Calculated properties

Mg3Ag4Al (R-3m) by r2SCAN -> states at the Fermi level per eV per atom of its element (Ag 4d) 0.029, states at the Fermi level per eV per atom of its element (Al 3p) 0.38
BaB2Te2S6 (P-1, triclinic) by r²SCAN with spin–orbit coupling -> valence spin splitting 0.00 meV, valence spin splitting coefficient α 0.00 eV Å, conduction spin splitting 0.00 meV, conduction spin splitting coefficient α 0.00 eV Å